DFT results

Within BEEF-vdW, Pd7CuP2(100) (I4/mmm) (5.8 Å film) (remark: doubtful: it includes the strain energy of another functional's geometry) is found to have a specific surface energy of 1.1 J m-2. Within DFT (LDA), Co2TlSe2(101) (I4/mmm) (7.3 Å film) (remark: doubtful: it includes the strain energy of another functional's geometry) is found to have a specific surface energy of 0.6 J m-2. Rb3O4F(100) (I4/mmm) (8.1 Å film) was studied in DFT-r2SCAN, where its specific surface energy equals 0.3 J m-2. The (100) surface of MoIr5 (C2/m) (12.2 Å film) was studied in DFT-HSE06 (remark: doubtful: it includes the strain energy of another functional's geometry), where its specific surface energy equals 3.3 J m-2. Within HSE12s, the (110) surface of Zr5Ru4Ni (P4/mmm) (6.8 Å film) (remark: doubtful: it includes the strain energy of another functional's geometry) is found to have a specific surface energy of 2.2 J m-2. Within DFT-HSE06, RhAsTe(010) (Pca21) (12.3 Å film) is found to have a specific surface energy of 0.8 J m-2. Within DFT-HSE06, barium hydride nitride(11-20) (P-3m1) (9.6 Å film) is found to have a specific surface energy of 0.6 J m-2. Mg2SnSiAs4(100) (I-4) (15.0 Å film) was studied in MACE-MPA-0 (machine-learned potential), where its specific surface energy equals 0.7 J m-2. The (001) surface of TaAl (I41/amd) (10.7 Å film) was studied in DFT-r2SCAN, where its specific surface energy equals 2.0 J m-2. Within PET-MAD-S 1.6 (machine-learned potential), La2Ir2Cu(100) (Immm) (4.3 Å film) is found to have a specific surface energy of 1.1 J m-2. Within PBEsol+D3(BJ), InGaPSb(11-20) (P3m1) (8.4 Å film) (remark: doubtful: it includes the strain energy of another functional's geometry) is found to have a specific surface energy of 0.5 J m-2. Within PET-OMat-S+D3(BJ) (machine-learned potential), AlB2PAs2(100) (Imm2) (7.0 Å film) is found to have a specific surface energy of 1.3 J m-2.